a shorted capacitor of wurtzite Al0.67Sc0.33N (0001) between Pt(111) electrodes, 8 cation planes thick, ordered alloy with zigzag chains of the rarer cation, fcc Pt strained to fit the film, single domain, with 1 N added for each outermost cation at its top interface, polarized toward the top interface by r2SCAN+rVV10 (remark: not checked against measurements) → out-of-plane electric field Ez inside the film (negative if antiparallel to P) -0.1 MV/cm
substitutional La at the Al site in an amorphous Al2O3 stack between TiN(001) electrodes with 5.2 extra O/nm², interface 2, a-Al2O3 side, 8.9 Å from the electrode's surface plane, site bonded to 4 O, 8.6×10¹³ /cm² by HSE06 (remark: one site in one model; includes another atom's leaving its site; includes a wider rearrangement of the stack; a hybrid's energy for a metal is a doubtful reference; not checked against measurements) → formation energy at the electrode's Fermi level (against double hcp La and fcc Al) -0.63 eV